compound	symmetry	case	method	remark	result
Mg2InSbN4	Pmn21	Be at an interstitial site (Be_i)	r2SCAN	with the framework broken	binding energy of one added Be atom -1.82 eV
Zr5Al3N	P63/mcm	Be at an interstitial site (Be_i)	r2SCAN	in a cell of 18 atoms	binding energy of one added Be atom -1.28 eV; volume that one added Be atom takes up 8.8 Å³
Y3As2Te	P-3m1	Be at an interstitial site (Be_i)	r2SCAN+rVV10	-	binding energy of one added Be atom -2.35 eV; volume that one added Be atom takes up 4.4 Å³; change of the cell's net moment with one Be atom added 0.00 μB
Y4CoGa12	Im-3m	Be at an interstitial site (Be_i)	r2SCAN	with the framework broken	binding energy of one added Be atom -1.01 eV
ZnZr6N4	Cmcm	Be at an interstitial site (Be_i)	r2SCAN	with one N atom pushed out of its site, with the framework broken	binding energy of one added Be atom -2.89 eV
CoCN2	P63/mmc	interstitial Be	r2SCAN	-	binding energy of one added Be atom 0.06 eV; volume that one added Be atom takes up 6.7 Å³; change of the cell's net moment with one Be atom added 2 μB
Hf3N	R-3c	Be at an interstitial site (Be_i)	r2SCAN	-	binding energy of one added Be atom -1.28 eV; volume that one added Be atom takes up 10.1 Å³; change of the cell's net moment with one Be atom added 0.00 μB
Hf4TiN5	R-3m	Be at an interstitial site (Be_i)	r2SCAN	-	binding energy of one added Be atom -3.52 eV; volume that one added Be atom takes up 8.3 Å³; change of the cell's net moment with one Be atom added 0.00 μB